DFT results

r²SCAN ΔSCF on r²SCAN+rVV10 geometries predicts that a C atom (in C4H11N2, which has no bond to the surface; bonded to 3 H and N; one of 2 alike) of reacted N,N'-dimethylacetamidine (turned into C4H11N2 (with H from the slab, with no bond to the surface)) on α-cristobalite SiO2 (101) with silanol number αOH = 4.9 nm⁻² (single silanols) (coverage = 0.61/nm2) (remark: not checked against measurements; other products may be lower) has a core-level C 1s binding-energy shift (relative to C bonded to 3 H and N in gaseous HMe-amd, a mean over 2 such atoms) of 0.90 eV, an initial-state part of the C 1s shift (relative to C bonded to 3 H and N in gaseous HMe-amd, a mean over 2 such atoms) of 1.62 eV and a final-state (screening) part of the C 1s shift (relative to C bonded to 3 H and N in gaseous HMe-amd, a mean over 2 such atoms) of -0.72 eV.